{"formula": "Bi2SbS4I", "sg": "C2/m", "xc": "r2SCAN+rVV10", "electron band mass [m₀]": 0.21}
{"formula": "InK2CsP2", "sg": "Ibam, no. 72", "xc": "r2SCAN+rVV10", "electron band mass [m₀]": 0.23}
{"formula": "ZnAgNaF4", "sg": "Imma, no. 74", "xc": "DFT-r2SCAN", "electron band mass [m₀]": 0.56}
{"formula": "α-CrTl4I6", "xc": "r2SCAN+U+rVV10", "electron band mass [m₀]": 0.90}
{"formula": "HNO3XeF2", "sg": "Pnma, no. 62", "xc": "r2SCAN+rVV10", "electron band mass [m₀]": 4.40}
{"formula": "KLiPbO3", "sg": "P21/m", "xc": "DFT-r2SCAN", "electron band mass [m₀]": 0.49}
{"formula": "EuBe2(BO3)2", "sg": "Fddd", "xc": "DFT-r2SCAN", "electron band mass [m₀]": 0.50}
{"formula": "MgFrP", "sg": "P4/nmm, no. 129", "xc": "r2SCAN+rVV10", "electron band mass [m₀]": 0.32}
{"formula": "KFr3Te2O8", "sg": "P-3m1, no. 164", "xc": "DFT-r2SCAN", "electron band mass [m₀]": 0.53}
{"formula": "CrLiCs2O4", "sg": "Cc, no. 9", "xc": "r2SCAN+U", "electron band mass [m₀]": 20.00}
{"formula": "BaCd2Sb2", "sg": "P-3m1", "xc": "r2SCAN+rVV10", "electron band mass [m₀]": 0.12}
{"formula": "UCuTlS3", "sg": "Cmcm, no. 63", "xc": "DFT-r2SCAN", "electron band mass [m₀]": 2.10}
{"formula": "NpPdLi2O6", "sg": "R3, no. 146", "xc": "DFT-r2SCAN", "electron band mass [m₀]": 1.80}
{"formula": "SrBi2Ta2O9", "sg": "I4/mmm", "xc": "DFT-r2SCAN", "electron band mass [m₀]": 0.50}
{"formula": "cubic manganese hexafluorozirconate", "sg": "Fm-3m, no. 225", "xc": "r2SCAN+U", "electron band mass [m₀]": 11.00}
{"formula": "AsN2H6", "sg": "P-1, no. 2", "xc": "r2SCAN+rVV10", "electron band mass [m₀]": 0.24}
{"formula": "Cs3AgHg2Cl8", "sg": "P-3m1", "xc": "r2SCAN+rVV10", "electron band mass [m₀]": 0.46}
{"formula": "Li2ZrF6", "sg": "P-31m", "xc": "DFT-r2SCAN", "electron band mass [m₀]": 9.70}
{"formula": "Re2Ac3O10", "sg": "C2/m, no. 12", "xc": "DFT-r2SCAN", "electron band mass [m₀]": 3.10}
{"formula": "TiHfON2", "sg": "I4mm, no. 107", "xc": "DFT-r2SCAN", "electron band mass [m₀]": 0.42}
{"formula": "Al6MgO10", "sg": "Cm, no. 8", "xc": "DFT-r2SCAN", "electron band mass [m₀]": 0.62}
{"formula": "C13H10N2O2", "sg": "P-1", "xc": "r2SCAN+rVV10", "electron band mass [m₀]": 12.00}
{"formula": "IrRaK2O4", "sg": "I-4m2, no. 119", "xc": "DFT-r2SCAN", "electron band mass [m₀]": 5.20}
{"formula": "CsBiGeI6", "sg": "P312", "xc": "r2SCAN+rVV10", "electron band mass [m₀]": 2.00}